First-principles data

| compound | symmetry | case | method | remark | result |
|---|---|---|---|---|---|
| ScZrP | P4/nmm | - | GGA-PBEsol | - | DOS within ~0.2 eV of EF 0.897 states/eV per atom; shear modulus (VRH average) 55.72 GPa; modulus of elasticity (Hill average) 143.6 GPa; elastic stiffness constant C11 143.1 GPa; elastic stiffness constant C12 96.22 GPa; elastic stiffness constant C13 77.41 GPa |
| MnRh₂Al₃ | P4/mmm | +0.75% biaxial strain parallel to (001) | PBEsol+SOC | - | DOS within ~0.2 eV of EF 0.378 states/eV per atom; largest local spin magnetic moment μ_spin 2.241 Bohr magnetons; maximum absolute site-resolved orbital moment m_orb 0.038 Bohr magnetons |
| TaCu₂In | Fm3̄m | - | HSE | - | DOS within ~0.2 eV of EF 0.364 states/eV per atom; ⟨vF⟩ 4.813 10⁵ m/s |
| delafossite CoPdO2 | R-3m | - | HISS+SOC | - | DOS within ~0.2 eV of EF 0.066 states/eV per atom |
| Ag₄CaP₂ | R3̄m | - | r²SCAN+D3(BJ) | - | DOS within ~0.2 eV of EF 0.079 states/eV per atom |
| Ti₅Cu | Cmmm | - | HSE | - | DOS within ~0.2 eV of EF 0.635 states/eV per atom |
| MgTiGa₂ | P4/mmm | - | HSE03 | - | DOS within ~0.2 eV of EF 0.303 states/eV per atom; ⟨vF⟩ 6.367 10⁵ m/s |
| NaMnSe₂ | I4̄m2 | - | HSE | - | DOS within ~0.2 eV of EF 0.265 states/eV per atom; spin polarisation near the Fermi level 99.88 %; elastic stiffness constant C11 30.76 GPa; elastic stiffness constant C12 26.33 GPa; elastic stiffness constant C13 29.38 GPa; elastic stiffness constant C33 47.92 GPa |
| Mo6CuAl | Pm-3 | - | HSE12s | doubtful | DOS within ~0.2 eV of EF 0.354 states/eV per atom |
| V3S2 | I4/mmm | - | WC | - | DOS within ~0.2 eV of EF 0.697 states/eV per atom |
| TiPtZn | P4mm | - | AM05 | - | DOS within ~0.2 eV of EF 0.828 states/eV per atom |
| SnSTe | C2/m | - | r²SCAN | - | DOS within ~0.2 eV of EF 0.159 states/eV per atom |
| ordered Zn₀.₂₅Mg₀.₇₅ | P6̄m2 | - | DFT-LDA | - | DOS within ~0.2 eV of EF 0.363 states/eV per atom; ⟨vF⟩ 8.989 10⁵ m/s |
| CuAg | P6̄m2 | - | GGA-PBEsol | - | DOS within ~0.2 eV of EF 0.309 states/eV per atom; ⟨vF⟩ 11.01 10⁵ m/s; shear modulus (VRH average) 42.16 GPa; modulus of elasticity (Hill average) 114.6 GPa; elastic stiffness constant C11 192.1 GPa; elastic stiffness constant C12 119.6 GPa |
| SrIn₂ | P4/nmm | - | OFR2 | - | DOS within ~0.2 eV of EF 0.279 states/eV per atom |
| VNb₂ | I4/mmm | constrained to the VMo₂ lattice | GGA-PBEsol | - | DOS within ~0.2 eV of EF 1.332 states/eV per atom; ⟨vF⟩ 4.507 10⁵ m/s |
| NiAu₃ | P4/mmm | -4.5% biaxial strain parallel to (001) | AM05 | - | DOS within ~0.2 eV of EF 0.644 states/eV per atom; ⟨vF⟩ 4.996 10⁵ m/s |
| Nb₄AuZnC₂ | P6̄m2 | - | GGA-PBEsol | - | DOS within ~0.2 eV of EF 0.507 states/eV per atom; shear modulus (VRH average) 92.46 GPa; modulus of elasticity (Hill average) 238.9 GPa; elastic stiffness constant C11 331.5 GPa; elastic stiffness constant C12 123.4 GPa; elastic stiffness constant C13 132.1 GPa |
| ω-Nb | P6/mmm | +3% uniaxial strain along [1-100], other dimensions held | HSEsol | - | DOS within ~0.2 eV of EF 0.843 states/eV per atom; ⟨vF⟩ 5.461 10⁵ m/s; strain energy per atom 13.61 meV per atom; stress along the uniaxial loading direction (positive for tension) 7.987 GPa |
| IrZn2 | P-62m | - | SG4 | - | DOS within ~0.2 eV of EF 0.473 states/eV per atom |
| TaRh₂ | Cmcm | constrained to the TaPt₂ lattice | HSE | - | DOS within ~0.2 eV of EF 0.563 states/eV per atom |
| CuSnAsSb | R3m | - | revTPSS | - | DOS within ~0.2 eV of EF 0.468 states/eV per atom; ⟨vF⟩ 5.393 10⁵ m/s |
| ScHfZnIn | P4mm | - | DFT-LDA | - | DOS within ~0.2 eV of EF 0.756 states/eV per atom; ⟨vF⟩ 2.445 10⁵ m/s |
| Ta₇Ir | I4/mmm | - | HSE03 | - | DOS within ~0.2 eV of EF 0.616 states/eV per atom |
| Ti₆InSn | P6̄m2 | constrained to the Ti₆InGe lattice | GGA-PBEsol | - | DOS within ~0.2 eV of EF 0.831 states/eV per atom |
| TiNbMoAl | P4mm | sheared by +5.4% between the [001] and [110] axes | TM | - | DOS within ~0.2 eV of EF 0.493 states/eV per atom; ⟨vF⟩ 2.886 10⁵ m/s; strain energy per atom 12.57 meV per atom; shear stress 4.594 GPa |
| L10 AuCu | P4/mmm | - | AM05 | - | DOS within ~0.2 eV of EF 0.272 states/eV per atom; ⟨vF⟩ 9.719 10⁵ m/s |
| Al4N3As | Pmm2 | - | HSE | - | DOS within ~0.2 eV of EF 0.091 states/eV per atom |
| Nb2Mo3N5 | P-6m2 | on the lattice of W2Mo3N5 | HSE12s | - | DOS within ~0.2 eV of EF 0.314 states/eV per atom |
| Rh₂AlSi₂ | P3̄m1 | constrained to the Ni₂AlSi₂ lattice | GGA-PBEsol | - | DOS within ~0.2 eV of EF 0.198 states/eV per atom |
| MgAg₂Al₂ | C2/m | under an applied pressure of 4.5 GPa | DFT-LDA | - | DOS within ~0.2 eV of EF 0.240 states/eV per atom |
| ScPt2Zn | P4/mmm | - | r²SCAN | - | DOS within ~0.2 eV of EF 0.259 states/eV per atom; ⟨vF⟩ 7.896 10⁵ m/s; directionally averaged bare plasma frequency 5.556 eV; bare in-plane plasma frequency ωp,ab 6.561 eV; Drude plasma energy ħω_p along the c axis 2.550 eV; ρ0λ averaged over transport directions 14.14 10⁻¹⁶ Ω m² |